Si in Fd-3m, in compression along [111], other stresses relaxed
functional: r²SCAN
length of the most stretched Si–Si bond at 20% compressive strain: 2.335 angstrom
length of the most stretched Si–Si bond at 21% compressive strain: 2.339 angstrom
length of the most stretched Si–Si bond at 22% compressive strain: 2.344 angstrom